{"formula": "FeNi2(001) surface", "sg": "No. 141", "case": "t_film = 10.5 Å", "xc": "MACE-MPA-0 (machine-learned potential)", "surface energy [J/m2]": 2.92}
{"formula": "Pt7Sn3(100) surface", "sg": "No. 12", "case": "t_film = 15.2 Å", "xc": "hybrid DFT (HSE06)", "remark": "doubtful: it includes the strain energy of another functional's geometry", "surface energy [J/m2]": 1.08}
{"formula": "Pt3Pd7(100) surface", "sg": "No. 12", "case": "t_film = 6.9 Å", "xc": "MS-PBEl", "remark": "doubtful: it includes the strain energy of another functional's geometry", "surface energy [J/m2]": 1.92}
{"formula": "Y3CuZn2(101) surface", "sg": "No. 123", "case": "t_film = 13.2 Å", "xc": "HISS", "remark": "doubtful: it includes the strain energy of another functional's geometry", "surface energy [J/m2]": 1.43}
{"formula": "ZrCrGe(10-10) surface", "sg": "No. 189", "case": "t_film = 11.7 Å", "xc": "DFT (PBEsol)", "surface energy [J/m2]": 2.50}
{"formula": "BaPdGa(001) surface", "sg": "No. 198", "case": "t_film = 10.2 Å", "xc": "HSE12", "remark": "doubtful: it includes the strain energy of another functional's geometry", "surface energy [J/m2]": 0.70}
{"formula": "ZrTa2Si2(101) surface", "sg": "No. 127", "case": "t_film = 9.3 Å", "xc": "DFT (PBEsol)", "surface energy [J/m2]": 2.79}
{"formula": "Pt8Ni(100) surface", "sg": "No. 139", "case": "t_film = 12.3 Å", "xc": "SevenNet-0 (machine-learned potential)", "surface energy [J/m2]": 1.81}